According to HSE06 with spin–orbit coupling, conduction-band electrons in vendidaite (Al2(SO4)(OH)3Cl·6H2O) has a Seebeck coefficient α for a doping density of 1e+18/cm³ at 900 K of -548 μV/K, a Seebeck coefficient α for a doping density of 1e+19/cm³ at 900 K of -351 μV/K and a Seebeck coefficient α for a doping density of 1e+20/cm³ at 900 K of -168 μV/K.
At the r²SCAN level, InAl2F9 (P321) (at 300 K) shows a frequency at 50% cumulative lattice thermal conductivity of 63 cm^-1 and a frequency at 90% cumulative lattice thermal conductivity of 308 cm^-1.
According to r²SCAN, Rb2Al2Sb2O7 (P-3m1, trigonal) has a distance to the convex hull of 0.0 meV per atom, an atomisation energy per atom of 4.92 eV per atom, a ρ_calc of 4.10 g/cm³ and a DFT+SOC formation energy of -2.329 eV per atom.
In the lab, SnO2 (P42/mnm) shows a bulk modulus of 205 GPa. At the r²SCAN level, rutile SnO2 (P42/mnm, tetragonal) shows a rate of change of the top mode's frequency with pressure of 6.1 cm-1/GPa, a Gruneisen parameter of the highest phonon mode of 1.63, a min. Grüneisen γ (modes ≥ 50 cm-1) of -6.2 and a K_0 of 203 GPa.
According to HSE06 with spin–orbit coupling, holes in Ba2Ca2Sb2O (I4/mmm) has a maximum PF/τ at 900 K with a Seebeck coefficient of at least 100 μV/K in magnitude of 14 ×10¹⁰ W/(m K² s).
According to r²SCAN, Cu2InAlSe4 (I-42m, tetragonal) has a vibrational Helmholtz free energy at 50 K of 29 meV per atom, a vibrational Helmholtz free energy at 100 K of 24 meV per atom, a vibrational Helmholtz free energy at 200 K of 2 meV per atom, a vibrational Helmholtz free energy at 298 K of -31 meV per atom, a vibrational Helmholtz free energy at 600 K of -174 meV per atom and a vibrational Helmholtz free energy at 1000 K of -423 meV per atom.
At the r²SCAN+rVV10 level, K2S2 (P-62m, hexagonal) (absolute temperature 300 K) shows a cubic force at classical thermal amplitudes (% of harmonic) of 29, a 100 × τ_4ph⁻¹/τ_total⁻¹ for heat-carrying modes of 14 and a Wigner coherence term as a percentage of total κ_L of 14.
According to HSE06 with spin–orbit coupling, hole carriers in In2Te3 (I41md, tetragonal) has a maximum PF/τ at 300 K with a Seebeck coefficient of at least 100 μV/K in magnitude of 2.6 ×10¹⁰ W/(m K² s) and a maximum PF/τ at 600 K with a Seebeck coefficient of at least 100 μV/K in magnitude of 13 ×10¹⁰ W/(m K² s).
At the HSE06 with spin–orbit coupling level, conduction-band electrons in SrSnF6 (Fm-3m, cubic) shows a Seebeck coefficient α for a doping density of 1e+18/cm³ at 900 K of -587 μV/K, a Seebeck coefficient α for a doping density of 1e+19/cm³ at 900 K of -390 μV/K, a Seebeck coefficient α for a doping density of 1e+20/cm³ at 900 K of -201 μV/K and a Seebeck coefficient α for a doping density of 1e+21/cm³ at 900 K of -62 μV/K.
At the HSE06 with spin–orbit coupling level, hole carriers in ordered Ba0.5Sr0.5Te2 (P4/nbm, tetragonal) shows a Seebeck coefficient α for a doping density of 1e+18/cm³ at 900 K of 436 μV/K, a Seebeck coefficient α for a doping density of 1e+19/cm³ at 900 K of 354 μV/K and a Seebeck coefficient α for a doping density of 1e+20/cm³ at 900 K of 173 μV/K.
At the r²SCAN+rVV10 level, K4La3NpSe8 (R-3m, rhombohedral) (remark: without LO-TO splitting) shows a top zone-centre optical mode of 176 cm^-1.
According to r²SCAN, MgBeS2 (Cm, monoclinic) has a powder SHG coefficient of 1.47 pm/V, a maximum second-order NLO coefficient d for co-polarized fundamental and SH waves of 2.84 pm/V and a Miller's delta of 0.039 pm/V.